Q: What does SevenNet-l3i5 (machine-learned potential) give for NbScCa<sub>2</sub>O<sub>6</sub> in R-3?
A: The lowest zone-centre optic mode frequency (negative when imaginary) is -101.1 cm⁻¹.

Task: estimate the PBEsol result for Ga<sub>2</sub>Ti<sub>6</sub>N in I4/mmm.
Answer: lowest zone-centre optic mode frequency (negative when imaginary) 125.3 cm⁻¹

Task: estimate the PBEsol result for orthorhombic MgSiN<sub>2</sub> (+2.4% uniaxial strain along [100], other dimensions held).
Answer: lowest zone-centre optic mode frequency (negative when imaginary) 209.4 cm⁻¹, relative permittivity ε<sub>r</sub> (electronic contribution, averaged over directions) 4.454 and isotropically averaged refractive index n(λ → ∞) 2.110

Q: What does PBEsol give for AuAsO<sub>2</sub> in P2<sub>1</sub>/m (-0.8% biaxial strain in the (001) plane)?
A: The lowest zone-centre optic mode frequency (negative when imaginary) is 54.86 cm⁻¹, the relative permittivity ε<sub>r</sub> (electronic contribution, averaged over directions) is 8.322 and the isotropically averaged refractive index n(λ → ∞) is 2.885.

Task: estimate the PBEsol result for AlHfC<sub>2</sub> in P4/mmm.
Answer: lowest zone-centre optic mode frequency (negative when imaginary) 153.3 cm⁻¹, ρ<sub>ab</sub> (phonon-limited, 300 K) 29.02 micro-ohm cm, c-axis resistivity due to electron-phonon scattering at 300 K 14.13 micro-ohm cm, electron-phonon interaction constant lambda 0.723 and mean free path l<sub>e</sub> of conduction electrons at 300 K 4.609 nm

Task: estimate the r2SCAN+D3(BJ) result for AuLiF<sub>4</sub> in I4/mcm.
Answer: lowest zone-centre optic mode frequency (negative when imaginary) -71.78 cm⁻¹, relative permittivity ε<sub>r</sub> (electronic contribution, averaged over directions) 2.755 and isotropically averaged refractive index n(λ → ∞) 1.660

Q: What does optB86b-vdW+U give for Mn<sub>2</sub>CaO<sub>8</sub> in P-3m1?
A: The lowest zone-centre optic mode frequency (negative when imaginary) is 53.93 cm⁻¹.

Q: What does vdW-DF2 give for CsHSe in I4mm?
A: The lowest zone-centre optic mode frequency (negative when imaginary) is 67.12 cm⁻¹.

Task: estimate the r²SCAN result for In<sub>2</sub>AsSb in Pmm2.
Answer: lowest zone-centre optic mode frequency (negative when imaginary) 35.27 cm⁻¹, isotropic average of the lattice thermal conductivity tensor at 300 K 10.15 W m-1 K-1 and mean κ<sub>lat</sub> of the monoisotopic crystal at T = 300 K 10.18 W m-1 K-1

Q: What does r²SCAN give for RhCdF<sub>6</sub> in R-3 (on the lattice of HgRhF6)?
A: The lowest zone-centre optic mode frequency (negative when imaginary) is 111.7 cm⁻¹.

Q: What does SG4 give for ZnMgBa<sub>6</sub>Se<sub>8</sub> in R32?
A: The lowest zone-centre optic mode frequency (negative when imaginary) is 34.80 cm⁻¹.

Q: What does r²SCAN give for VTi<sub>2</sub>Si<sub>3</sub> in Amm2?
A: The lowest zone-centre optic mode frequency (negative when imaginary) is 157.7 cm⁻¹.